DFT results

triclinic Ni3Mo2O8(SeO3) in P-1, no. 2, (001) surface, O-terminated, with 2 O beneath; r2SCAN+U; surface energy 0.55 J/m2
rhombohedral La2Ni3Ru in R-3m, no. 166, (0001) surface, Ru-terminated, with La beneath and, on the other side, La-terminated, with 3 Ni beneath; r2SCAN; mean surface energy 1.47 J/m²; mean tensile surface stress averaged over directions 3.8 N/m
hexagonal BaNi9As5 in P63/mmc, no. 194, isolated Co impurity; r2SCAN (remark: it replaces Ni; with a chemical potential of -0.41 eV for the replaced atom); heat of solution from its element 0.05 eV
hexagonal Ba2CuAuSb2 in P-6m2, no. 187, (0001) surface, terminated by half a plane of Ba, with AuSb beneath; r2SCAN+rVV10; work function 1.64 eV
m-hafnium dioxide, magnesium–sulfur defect pair (Mg_Hf–S_O); PBE0 (remark: Mg_Hf–S_O(+4) may not be converged); transition level above valence band (+4/+2) 1.71 eV
cubic barium indium tantalate (Ba2InTaO6) in Fm-3m, no. 225, (100) surface, InTaO4-terminated, with O beneath, from the bulk band edges; r2SCAN; ionization energy 6.23 eV
tetragonal Fe2MnAl in I4mm, no. 107, (112) surface, Fe2MnAl-terminated, with Fe2MnAl beneath; r2SCAN; moment within spheres of topmost atoms (Mn) 3.69 μB; moment within spheres of topmost atoms (Fe) 2.71 μB
monoclinic Hg2P3Cl in C2/c, no. 15, (11-1) surface, Hg-terminated, with Cl beneath, from the bulk band edges; HSE06; electron affinity 4.29 eV
kesterite Cu2BeSnSe4, (110) surface, Se-terminated, with CuSn beneath, from the bulk band edges; r2SCAN; ionization energy 5.29 eV
marcasite iron ditelluride in Pnnm, no. 58, arsenic substituting for tellurium, in the growth environment that most promotes this defect; r2SCAN with HSE06 band edges; formation energy with Fermi level at valence band top (charge 0) 0.77 eV; formation energy with Fermi level at valence band top (charge -1) 0.78 eV
orthorhombic Y3O4Br in Cmcm, no. 63, carbon substituting for oxygen, crystallographic site 8f, atomic coordinates (0, 0.27, 0.09); r2SCAN with HSE06 band edges (remark: further charges may be stable); transition level above valence band (+1/0) 3.24 eV; transition level below conduction band (+1/0) 2.53 eV; transition level above valence band (0/-1) 3.41 eV; transition level below conduction band (0/-1) 2.37 eV; transition level above valence band (-1/-2) 4.18 eV; transition level below conduction band (-1/-2) 1.60 eV
MgZnS2 in P-4m2, Li on Mg's site; r2SCAN with HSE06 band edges; unpaired electrons (charge +1) 0.00; unpaired electrons (charge 0) 1; unpaired electrons (charge -1) 0.00
monoclinic AgBS2 in C2/c, no. 15, (010) surface, terminated by 2 S, with Ag beneath; r2SCAN+rVV10; surface energy 0.25 J/m2
LaRh3 in R-3m, (01-12) surface, ending in 3 Rh over La; r2SCAN; surface energy 1.70 J/m2
Ba3SiO5 in I4/mcm, C on O's site, site 16l at 0.13 0.63 0.34; r2SCAN with HSE06 band edges (remark: further charges may be stable); transition level above valence band (-1/-2) 3.19 eV; transition level below conduction band (-1/-2) 1.82 eV
tetragonal hafnium orthosilicate (HfSiO4) in I41/amd, no. 141, lanthanum–titanium defect pair (La_Hf–Ti_Hf); HSE06; binding energy (positive if they attract) (Fermi level at the valence band's top) 0.46 eV; binding energy (positive if they attract) (Fermi level at mid-gap) 0.08 eV; binding energy (positive if they attract) (Fermi level at the conduction band's bottom) -0.47 eV; binding energy (positive if they attract) (between neutral defects) 0.49 eV
half-Heusler ThNiSn, (100) surface, Ni-terminated, with ThSn beneath; r2SCAN; work function 3.64 eV
La3AlO6 in Cmc21, F on O's site, site 8b at 0.16 0.01 0.27; r2SCAN with HSE06 band edges (remark: further charges may be stable); unpaired electrons (charge +1) 0.00; unpaired electrons (charge 0) 1
monoclinic SrCu2Sn2 in C2/m, no. 12, (40-1) surface, Cu-terminated, with SrSn2 beneath; r2SCAN; tensile surface stress averaged over directions 0.4 N/m
La3MoN5 in I4/mcm, (112) surface, ending in half a plane of La4N2 over 2 N, from the bulk band edges; r2SCAN; ionization energy 2.19 eV
rhombohedral Ag3VSe3S in R3m, no. 160, silver monovacancy, in the growth environment that most promotes this defect; r2SCAN+rVV10 with HSE06 band edges; formation energy with Fermi level at valence band top (charge 0) 0.55 eV; formation energy with Fermi level at valence band top (charge -1) 0.75 eV
coccinite (mercury(II) iodide), (001) surface, I-terminated, with Hg beneath; r2SCAN+rVV10; surface energy 0.12 J/m2
Hg2ZnS3 in Cmc21, F on S's site, site 4a at 0 0.36 0.85; r2SCAN with HSE06 band edges; transition level above valence band (+1/0) 1.25 eV; transition level below conduction band (+1/0) 0.01 eV
monoclinic GeSi2O6 in C2/c, no. 15, germanium interstitial, in the growth environment that most promotes this defect; r2SCAN with HSE06 band edges (remark: further charges may be stable); formation energy with Fermi level in mid gap 1.81 eV